Q: What does DFT-r2SCAN give for the 121Sb nuclear gamma resonance (NGR) spectrum of orthorhombic O₆SbTlW [Ima2, #46]?
A: The isomer shift against InSb (Sb) is 8.83 mm/s, the quadrupole coupling (Sb) is 1.93 mm/s, the field gradient Vzz (Sb) is -4.41 ×10²¹ V/m² and the field gradient's asymmetry (Sb) is 0.42.

Q: What does DFT-r2SCAN give for orthorhombic MgScZn₁₀ [Pmmm, #47]?
A: The wavelength (dip in reflectance) is 650 nm and the reflectance (dip in reflectance) is 59 %.

Q: What does r2SCAN+rVV10 give for monoclinic BLiP₂Rb₂ [C2/m, #12]?
A: The theoretical band gap is 2.0 eV.

Task: estimate the DFT-r2SCAN result for triclinic AlH₈LaLi₂ [P1̄, #2].
Answer: mean Bader basin volume (Li) 3.5 Å³, mean Bader basin volume (La) 20.6 Å³, mean Bader basin volume (Al) 4.4 Å³ and mean Bader basin volume (H) 10.5 Å³